Simulation summary

transition-state theory on HSE06-D3(BJ)//r2SCAN+rVV10 (no better than guessing on published processes) predicts that the initial uptake of bis(cyclopentadienyl)dihydridomolybdenum with no inhibitor on Si(100)-(2×1), with one H on each dimer atom versus amorphous SiO2 with 4.1 OH per nm² (precursor at 10 Pa) (remark: r2SCAN+rVV10 missed its lab check on sticking probabilities; first steps on ideal surfaces, not a film's selectivity; one patch of a glass that a learned potential made; the slab has a lower form; this approach missed its lab check on selectivity; uptake on H-terminated Si is rough; uptake on SiO2 may be too high) has a log10 of the uptake rate on H-terminated Si over that on SiO2 (350 °C) of -4.7.